DFT results

crystal, case, theory, remark, calculated mean energy of the majority-spin V d level in the gap (above the valence band edge) [eV], calculated bottom of the majority-spin V d level in the gap (above the valence band edge) [eV], calculated top of the majority-spin V d level in the gap (above the valence band edge) [eV], filling of the majority-spin V d level in the gap [%], share on V of the majority-spin V d level in the gap [%]
β-Ga2O3:V (C2/m) with [V] = 3.2×10²¹ cm⁻³ (8.33% of the Ga sites), "charge-neutral periodic doping, site bonded to 6 oxygen atoms, cell fixed to the undoped r2SCAN lattice, no spin-orbit interaction", r²SCAN, not checked against measurements, 2.17, 1.98, 2.37, 100, 86